Calculated properties

r2SCAN+rVV10 predicts that the (0001) surface plane of sulphotsumoite (Bi<sub>3</sub>Te<sub>2</sub>S) has an ionization potential of 5.2 eV.

DFT (PBEsol) gives Ta<sub>2</sub>MoS<sub>6</sub> (tantalum molybdenum sulfide) (No. 8) a phonon-limited resistivity at 300 K along the best direction, with spin-orbit coupling of 73.41 μΩ cm, a ratio of the highest to the lowest resistivity by direction, with spin-orbit coupling of 26.35, a phonon-limited resistivity at 77 K by Ziman's formula, with spin-orbit coupling of 16.74 μΩ cm, a rise of the phonon-limited resistivity with temperature at 300 K, with spin-orbit coupling of 0.370 % per K, a Drude lifetime of the electrons at 300 K, with spin-orbit coupling of 5.9 fs and a plasma energy in PBEsol, with spin-orbit coupling of 2.78 eV.

r2SCAN+U gives ZnCoSi2O6 (C2/c) a density of 4.16 g/cm³ and an energy above competing phases of 12 meV/atom.

r2SCAN+U gives FeAlF<sub>5</sub> (iron aluminum fluoride) (No. 71) a density of 3.57 g/cm³ and an energy above competing phases of 15 meV/atom.

r2SCAN+U predicts that Ni2Ge3O8 (R-3m) has a formation energy of -1.6 eV per atom.

r2SCAN meta-GGA predicts that Y<sub>2</sub>BC<sub>2</sub> (No. 139) has a formation energy of -0.6 eV per atom.

r2SCAN, quasi-harmonic to first order predicts that NbMnPd6 (P4/mmm) has a mean linear thermal expansion at 300 K by r2SCAN of 11.56 10⁻⁶/K, a mean linear thermal expansion from 300 to 1000 K by r2SCAN of 11.9 10⁻⁶/K, a mean Grüneisen parameter at 300 K by r2SCAN of 2.30 and a thermal pressure coefficient at 300 K by r2SCAN of 6.07 MPa/K.

r2SCAN+U predicts that BeRh<sub>2</sub>O<sub>4</sub> (beryllium rhodium oxide) (No. 62) has a shear modulus of 106 GPa and a Young's modulus of 277 GPa.

phonons at Γ and the response to a field (r2SCAN) predicts that Cu2CdSiSeS3 (Cm) has a static permittivity, as AMSET was given it of 9.9 and a polar phonon's effective energy of 27 meV.

HSE06 hybrid DFT gives silver sesquioxide (No. 43) a calculated band gap of 1.9 eV.

r2SCAN meta-GGA predicts that Hf3TiIn2C2 (P3m1) has a plasma energy in r2SCAN of 3.98 eV, a resistivity at 300 K of a square wire 8 nm wide in r2SCAN of 18.0 μΩ cm, a phonon-limited resistivity at 77 K by Ziman's formula in r2SCAN of 1.75 μΩ cm, a Drude lifetime of the electrons at 300 K in r2SCAN of 24.4 fs, a rise of the phonon-limited resistivity with temperature at 300 K in r2SCAN of 0.394 % per K and a ratio of the highest to the lowest resistivity by direction in r2SCAN of 5.48.

r2SCAN+rVV10 predicts that the Nd-Mg compound NdMg (No. 221) has a shear modulus of 24 GPa and a Young's modulus of 59 GPa.

r2SCAN+rVV10 gives CuAsO<sub>4</sub> (No. 15) a net magnetic moment of 0.0 μB per atom.

DFT (PBEsol) predicts that ScP<sub>5</sub>O<sub>14</sub> (No. 62) (temperature: 300) has a mean lattice thermal conductivity with one isotope of each element at 300 K by the Boltzmann equation in PBEsol of 1.82 W/(m K), a share of the heat-carrying phonons' scattering that is by four-phonon collisions at 300 K by the Boltzmann equation in PBEsol of 13.1 % and a free path beyond which half of the heat is carried at 300 K by the Boltzmann equation in PBEsol of 7.4 nm.

Boltzmann equation in r2SCAN+U predicts that NiV<sub>4</sub>(PO<sub>4</sub>)<sub>6</sub> (No. 2) (temperature: 300) (remark: without scattering by spins) has a mean lattice thermal conductivity in r2SCAN+U at 300 K of 3.44 W/(m K), a lattice thermal conductivity in its worst direction at 300 K by the Boltzmann equation in r2SCAN+U of 2.66 W/(m K) and a ratio of the best direction's lattice thermal conductivity to the worst's at 300 K by the Boltzmann equation in r2SCAN+U of 1.59.

r2SCAN meta-GGA predicts that AgHg<sub>2</sub>AlS<sub>4</sub> (silver mercury aluminum sulfide) (No. 121) has a volume of 24 Å³ per atom.

r2SCANh gives orthorhombic calcium titanium trioxide an electronic permittivity of 5.23, a lowest optical vibration at Γ of 5 cm⁻¹ and a highest vibration at Γ, with the longitudinal shift of 832 cm⁻¹. As measured, it has an electronic permittivity of 6.3 (perovskite).

r2SCAN meta-GGA predicts that TiW<sub>3</sub>P<sub>4</sub> (titanium tungsten phosphide) (No. 187) has a density of 10.29 g/cm³, an energy above competing phases of -21 meV/atom, a cohesive energy of 5.94 eV/atom and a states at Fermi level of 0.32 per eV per atom.

HSE06, on the structure from r2SCAN+U, of the electrons alone, at long wavelengths gives Ba2V3O9 (P21) a birefringence of 0.099 and a refractive index of 1.899.

r2SCAN meta-GGA predicts that KLi<sub>2</sub>As (potassium lithium arsenide) (No. 59) has a formation energy of -0.7 eV per atom.

r2SCAN+U gives MgNiGe<sub>2</sub>O<sub>6</sub> (No. 15) a calculated least direct gap of 3.03 eV and a calculated band gap with spin-orbit coupling of 3.03 eV.

r2SCAN meta-GGA gives Ga<sub>2</sub>BiP (gallium bismuth phosphide) (No. 122) a density of 6.22 g/cm³, an energy above competing phases of 60 meV/atom and a cohesive energy of 3.05 eV/atom.

r2SCAN meta-GGA gives W (Im-3m) a net magnetic moment of 0.0 μB per atom.

HSE06 hybrid DFT gives EuTm<sub>2</sub>O<sub>4</sub> (europium thulium oxide) (No. 62) (remark: 4f levels left out) a calculated least direct gap of 2.05 eV.

r2SCAN meta-GGA predicts that dicalcium stannate (101) (No. 55) has a surface energy of 1.2 J/m².

DFT (PBEsol) predicts that the Fe-Co-Al compound Fe<sub>2</sub>CoAl (No. 216) has a phonon-limited resistivity at 300 K along the best direction of 12.35 μΩ cm, a mean spin polarisation of a current that phonons alone scatter of 64 %, a size of the mean spin polarisation of a current that phonons alone scatter of 64 % and a largest spin polarisation along any direction of a current that phonons alone scatter of 64 %.

r2SCAN meta-GGA gives the (001) surface plane of Ca<sub>3</sub>IrSi<sub>3</sub> (calcium iridium silicide) (No. 44) a surface energy of 0.6 J/m².

r2SCAN meta-GGA predicts that La<sub>3</sub>GaO<sub>6</sub> (lanthanum gallium oxide) (No. 36) has a hydrostatic piezoelectric coefficient of 1.9 pC/N, a least principal strain coefficient in a field along the polar axis of -0.86 pC/N, a largest piezoelectric shear coefficient of 4.9 pC/N and a largest coupling of a shear thickness vibration of 0.6 %.

the Boltzmann equation for a metal (r2SCAN, scaled by Ziman's formula, with PBEsol's spin-orbit correction) gives the Th-Hg-Sn compound Th<sub>2</sub>Hg<sub>3</sub>Sn<sub>3</sub> (No. 47) a phonon-limited resistivity at 77 K by Ziman's formula in r2SCAN, with any correction for spin-orbit coupling of 8.03 μΩ cm.

r2SCAN meta-GGA predicts that olivine-type magnesium thioaluminate has a reflectance at 58.4 nm by TDDFT of 10.8 %, a reflectance at 30.4 nm by TDDFT of 0.22 %, a depth of absorption at 58.4 nm by TDDFT of 22.0 nm and a depth of absorption at 30.4 nm by TDDFT of 376.6 nm.

r2SCAN meta-GGA predicts that G-phase Mg<sub>6</sub>Ni<sub>16</sub>Ge<sub>7</sub> has a density of 7.08 g/cm³, an energy above competing phases of -36 meV/atom, a cohesive energy of 4.21 eV/atom and a states at Fermi level of 0.65 per eV per atom.

Meep, on r2SCAN gives the Ag-Hf-In compound Ag<sub>2</sub>HfIn (No. 225) a wire-grid extinction ratio at 365 nm of 35.0 dB and a wire-grid transmittance at 365 nm of 65 %.